Calculated properties

orthorhombic GaZn5Ca6 (#65), (0 1 0) surface plane, 7.6 Å film / DFT-PBEsol / surface energy σ 0.78 J m⁻²
FeCo3 (I4/mmm), (100) surface, 5.2 Å film / DFT-PBEsol / work function 4.80 eV
La2Cu2Ga (P4/mbm), (101) surface, 3.5 Å film / DFT-r2SCAN / mean density of states in a window of roughly ±0.2 eV centred on EF 0.736 states/eV per atom
Pt5AgZn6 (Cmmm) / DFT-HSE06 / calculated energy gap 0.00 eV
cubic RhLiNaKH6 (#216) / DFT-HSE06 / Hill-averaged shear modulus GH 22.39 GPa / aggregate Young's modulus Y (VRH) 55.81 GPa / highest Γ-point phonon frequency of the simulation cell 1894 cm⁻¹ / ΔH_mix relative to Na2LiRhH6 (Fm-3m) and K2LiRhH6 (Fm-3m) 16.59 meV atom⁻¹ / polycrystalline Poisson's ratio ν (Hill average) 0.246 / speed of sound (longitudinal, polycrystalline) 4.917 km/s
tetragonal GaAg2ScS4 (#82), neutral v_Ag defect (site 1 of 2), 32-atom cell / DFT-PBEsol / average nearest-neighbor outward relaxation at the defect site -0.124 Å / maximum displacement of a host atom from its unrelaxed position 0.139 Å
monoclinic Pt2La3Ge4 (#12), (0 1 0) surface plane, 6.5 Å film / DFT-r2SCAN / work function 3.72 eV
YMnAu4, (110) film, about 8 Å thick / AM05 / total magnetic moment per atom 0.70 μB per atom